Compound & Symmetry & Case & Method & Remark & Result \\
\hline
V$_{2}$SnO$_{6}$ & C2/c, no. 15 & at the lattice parameters of SnNb$_{2}$O$_{6}$ & PBEsol & - & computed smallest direct gap 1.029 eV \\
AlGaN$_{2}$ & P4/mmm, no. 123 & -1.5% axial strain in the [100] direction & PBEsol & without LO-TO splitting & highest zone-center phonon frequency 633 cm-1 \\
PdLa$_{2}$Si & Amm2, no. 38 & at the lattice parameters of La$_{2}$CuSi & PBEsol & - & electron-phonon coupling constant λ 0.915; electrons' mean free path at 300 K 1.952 nm \\
AlNaRbCsH$_{6}$ & F-43m, no. 216 & under biaxial strain of -0.5% in the (001) plane & PBEsol & without LO-TO splitting & highest zone-center phonon frequency 1448 cm-1 \\
PdNbSi & P6$_{3}$/mmc, no. 194 & - & SevenNet-0 (machine-learned potential) & - & formation energy -0.58 eV/atom \\
TiWSi & I4mm & - & vdW-DF2 & - & volume 15.9 Å³/atom \\
Co3InAl2 & P4/mmm & - & PBEsol & - & formation energy -0.35 eV/atom \\
Pt$_{8}$Mo$_{2}$WCr & I4/mmm, no. 139 & - & r2SCAN & - & net magnetic moment 0.12 μB/atom \\
Pt$_{3}$Nb & Pm-3m, no. 221 & - & r2SCAN & - & density of states within about 0.2 eV of the Fermi level 1.284 states/eV per atom; mean Fermi velocity 2.540 10⁵ m/s \\
Sn3TeSe5 & R3 & +0.75% biaxial strain in the (0001) plane & r²SCAN+rVV10 & - & lowest optical phonon at the zone centre (negative if imaginary) 58.48 cm⁻¹ \\
InTlSeI$_{6}$ & I-4, no. 82 & - & PBEsol & - & formation energy -0.43 eV/atom \\
Cu$_{3}$Ba$_{2}$ & R-3m, no. 166 & - & MACE-MPA-0 (machine-learned potential) & - & elastic constant C44 17.36 GPa; Poisson's ratio (Hill average) 0.285; longitudinal speed of sound in a polycrystal 2.895 km/s; transverse speed of sound in a polycrystal 1.587 km/s; elastic Debye temperature 170.3 K \\
KHF2 & R-3m & - & r2SCAN & - & static dielectric constant 5.0 \\
TaNbCo6Al4 & I4/mmm & -2.25% biaxial strain in the (001) plane & r2SCAN & - & computed band gap 0.00 eV \\
AlIn$_{3}$SbP$_{3}$ & Pmm2, no. 25 & - & HSE12+SOC & - & computed band gap 1.39 eV \\
V$_{2}$ScMgN & P4/mmm, no. 123 & - & MS-PBEl & - & volume 14.5 Å³/atom \\